[the study of a defect (r2SCAN, against HSE06's band edges)] c-zirconium(IV) nitride (I-43d, no. 220), S(N): defect's formation energy in mid-gap, under the growth that favours it = 3.06 eV
[the study of a defect (r2SCAN, against HSE06's band edges)] Ba3Sc4O9 (R-3m, no. 166), Mg(i): defect's formation energy in mid-gap, under the growth that favours it = 1.17 eV, interstitial's formation energy in mid-gap, from its element = 1.06 eV